First-principles data

Crystal, Symmetry, Case, Method, Remark, Result
4H-silicon carbide, -, "Cr substitutional on Si (Cr_Si), 4H polytype, hexagonal (h) Si site, neutral, 2 unpaired electrons, averaged over directions", r²SCAN + T-matrix and Boltzmann transport, this method missed its lab check; leaves out scattering by the defect's spin or reorientation, defect density threshold for 10% suppression of κ_ph at T = 300 K 7.8e+18 cm⁻³; defect density threshold for 50% suppression of κ_ph at T = 300 K 1.7e+20 cm⁻³
α-quartz silica, P3221, "B–S defect pair (B_Si–S_O), charge 0, C1 symmetry", DFT (r2SCAN), -, average distance between the defect B atom and 3 neighboring O atoms 1.378 Å; total spin magnetic moment 1 Bohr magnetons
Al(C2H5)F(ads) → Al(C2H5)(ads) + F(ads) on Al-terminated Al3Ti(110), -, -, r²SCAN+rVV10//rev-vdW-DF2, the same calculation in rev-vdW-DF2 missed its lab check, activation energy from the adsorbed reactant 0.60 eV
gaseous MoMeF4, -, name: tetrafluoro(methyl)molybdenum, ωB97X-D3(BJ), -, zero-point energy 1.229 eV
O dangling bond (backed by two Hf) with F in place of the O near the interface of amorphous HfO2 on monolayer WSe2, -, 1.5 Å into the amorphous HfO2 from interface 1, HSE06+D3(BJ), one site in one model; shallow levels aren't counted, stable charge state across the band gap of monolayer WSe2 0.00 e
reaction of the HF2⁻ anion with NbO(OH)2–ONbO(OH)2 (model compound for Nb2O5) that cleaves the Nb–O linkage in water, -, "3 further explicit waters, etchant at 1 mol/L, a path on which the metal first binds the new group", r²SCAN-D4/SMD//B3LYP-D4, "this method missed its lab check; the metal has fewer neighbors than in many solids, so may react far more easily than its film; the metal may hold too few waters; ωB97M-V's barriers on metals are below measured ones; forms with a further bridge, which can be much lower, were left out", "ΔG‡(25 °C, largest rise from reactants or any earlier minimum) 41.4 kJ/mol; log10 of the pseudo-first-order Eyring rate constant per bond in s⁻¹ at 25 °C and 1 mol/L etchant 5.5"
otherwise H-saturated Si(001)(2×1), -, "reaction SnH3* → SnH* + H2(g) (elimination from an adsorbed fragment; the group's H leaves with one of its own H atoms) at the two atoms of one dimer (Si-SnH3 and Si-H), 2.36 nm² cell", r²SCAN+rVV10, not checked against measurements; the surface rearranged as it relaxed, E_rxn to fully separated products 0.65 eV; pre-desorption reaction energy (to adsorbed products) 0.58 eV; desorption energy E_des (gaseous product) 0.07 eV
"V_O–N complex near the a-SiO2/a-InGaZnO4 interface, model 2", -, 0.5 Å into the amorphous SiO2 from interface 2, HISS, one site in one model; includes a wider rearrangement of the stack; the same calculation in HSE06 missed its lab check, (+3/+2) charge transition level above the VBM of amorphous InGaZnO4 2.09 eV; (0/-1) charge transition level above the VBM of amorphous InGaZnO4 2.84 eV
Σ9 (771)/(-5-57)[1-10] asymmetric tilt grain boundary in diamond-cubic C, -, -, hybrid DFT (HSE06), "from thin grains and few k-points, so it can be tenths of an eV off; the two grains' band edges are offset, which narrows the gap; a lower structure may exist", theoretical energy gap 3.23 eV; position of the highest occupied level relative to the bulk valence band edge -0.28 eV; lowest unoccupied level minus the bulk CBM -2.21 eV
reaction Sc(Me-amd)Cp2(g) + 3 Al(CH3CH(CH2)CH3)3(g) → Al3Sc(s) + 2 CpH(g) + 3 CH3CH(CH3)CH3(g) + 6 CH3C(CH2)CH3(g) + CH3CHNCH3(g) + HCN(g) + H2(g), -, "Me-amd: N,N'-dimethylacetamidinate", rev-vdW-DF2, "this method missed its lab check, putting depositions too far uphill", "ΔE_elec of reaction 6.34 eV; ΔG_rxn (200 °C, each gas at 1 bar) -1.60 eV; ΔG_rxn (300 °C, each gas at 1 bar) -3.09 eV; ΔG_rxn (400 °C, each gas at 1 bar) -4.57 eV"
"hydroxylated monoclinic ZrO2(-111), with 4.5 bridging OH per nm²", -, "reaction O-[C3H9Si]* + MoCl5 → O-MoCl4* + [C3H9Si]Cl at a full inhibitor layer of (dimethylamino)trimethylsilane (bound by SiMe3(NMe2) + H* → SiC3H9* + C2H7N; 3.0 per nm²), 1.33 nm² cell", HSE06-D3(BJ)//r²SCAN+rVV10, "not checked against measurements; a higher saddle may lie on the way; a surface atom is drawn up, over an unknown barrier; an unconfirmed saddle; other bonds change too", E_TS − E(separated reactants) -0.13 eV; transition-state energy relative to the adsorbed state 0.42 eV
a-HfO2/a-SiO2 stack, -, Si atom (bonded to 3 O at 1.62 to 1.64 Å and 1 Si at 2.27 Å; 3.6 Å from the defect's centre; 1.4 Å into the amorphous SiO2 from the interface) at an O vacancy with added F (charge -1; 1.6 Å into the amorphous HfO2 from the interface) in a stack, HSE06 ΔSCF, atoms' shifts narrowly missed their lab check; one small model of the interface; includes a wider rearrangement of the stack; atoms move off their sites; the frozen core made Si's shifts 12% too large in test molecules, "Si 2p core-electron binding energy shift (ΔCEBE), zeroed at the interior average of the amorphous SiO2 film without the defect -1.54 eV"